At the r²SCAN+rVV10 level, W_Zr defect in a free-standing 1T-ZrSe2 monolayer (remark: a lower bound, as the guest's own compounds aren't counted; not checked against measurements) shows a formation energy in charge state 0, Zr-rich conditions, with W in equilibrium with bcc W of 4.51 eV and a formation energy in charge state 0, Se-rich conditions, with W in equilibrium with bcc W of 0.02 eV.
According to HSE06 hybrid DFT, the Se adatom defect in free-standing monolayer WSe2 (2H phase) (remark: not checked against measurements) has an E_f(q = 0), referenced to bulk Se of 1.43 eV, an E_f (q = 0, W-rich) of 2.40 eV and an E_f (q = 0, Se-rich) of 1.43 eV.
According to HSE06 hybrid DFT, C_Sn defect in a free-standing 1T-SnS2 monolayer (remark: a lower bound, as the guest's own compounds aren't counted; not checked against measurements) has an E_form (neutral), Sn-rich, C from graphite of 4.59 eV and an E_form (neutral), S-rich, C from graphite of 3.24 eV.
At the HSE06 hybrid DFT level, Cu on N's site in free-standing monolayer h-BN (remark: a lower bound, as the guest's own compounds aren't counted; not checked against measurements) shows a formation energy of the neutral defect under B-rich conditions, with μ_Cu referenced to fcc Cu of 6.11 eV and a formation energy of the neutral defect under N-rich conditions, with μ_Cu referenced to fcc Cu of 8.78 eV.